{"formula": "isolated Ga atom on F–Si(111) with one F bonded to every outermost Si atom", "xc": "HSE06+D3(BJ)//r2SCAN+rVV10", "remark": "the same calculation in r2SCAN+rVV10 missed its lab check on metal adatoms; D3's coefficients switch near this geometry; the program warned about an electronic state; an idealized termination", "adsorption energy relative to the free atom (negative = bound) [eV]": -1.584}
{"formula": "3C-silicon carbide", "case": "N_C–V_Si center, 3C polytype, charge -1, C3v symmetry, atom: the defect's N, with 3 Si as neighbours", "xc": "HSE06 at r2SCAN's lattice", "Einstein frequency along the stiffest axis (all other atoms fixed) [cm⁻¹]": 755}
{"formula": "non-crystalline Si2N2O carrying NH2 (1.7 per nm²), OH (3.4 per nm²) and NH (3.4 per nm²)", "case": "recoil ejection of Si(NH2) from the surface, Si(NH2) launched outward along the surface normal with 21.56 eV, all its atoms moving at one velocity, 2 Si-O and 1 Si-N surface bonds, Si 2.33 Å below the highest atom, 1.18 nm² cell at 0 K, single run", "xc": "r2SCAN molecular dynamics", "remark": "a learned potential made the glass", "normal kinetic energy of Si(NH2) at 5.59 fs [eV]": 18.52, "normal kinetic energy of Si(NH2) at 11.47 fs [eV]": 12.84, "normal kinetic energy of Si(NH2) at 19.14 fs [eV]": 8.14, "normal kinetic energy of Si(NH2) at 29.23 fs [eV]": 5.40, "normal kinetic energy of Si(NH2) at 39.73 fs [eV]": 4.19, "normal kinetic energy of Si(NH2) at 51.73 fs [eV]": 3.28}
{"formula": "GaN(10-10) whose top Ga and N atoms carry one NH2 and one H respectively, after Br has displaced 4.1 NH2 per nm²", "case": "surface unit cell of 0.99 nm²", "xc": "rev-vdW-DF2//r2SCAN+rVV10", "vacuum potential energy step change from the unmodified surface, relative to the deep-slab potential [eV]": 0.81}